Simulation summary

Within HSE, NdHf3F15 (neodymium hafnium fluoride) [#160] (remark: 4f levels left out) is found to have a calculated minimum direct band gap of 9.28 eV and a calculated E_gap with SO coupling of 9.09 eV.
Within r²SCAN, CaY3O2N2 [#166] is found to have a net magnetic moment μ of 0.0 μ_B/atom.
Within HSE, Tb2Pd2O7 [Fd-3m] (remark: 4f levels left out) is found to have a calculated minimum direct band gap of 3.05 eV.
Ni(BrO3)2 (nickel bromate) [#205] (temperature: 300) was studied in Boltzmann equation in the hybrid HSE06 (remark: without scattering by spins), where its κ_l,avg (HSE06, T = 300 K) equals 1.78 W/(m K), its HSE06 Boltzmann-transport lattice thermal conductivity κ_l along the poorest-conducting direction at 300 K equals 1.78 W/(m K) and its ratio of maximum to minimum directional lattice thermal conductivity at 300 K from the Boltzmann transport equation with HSE06 equals 1.00.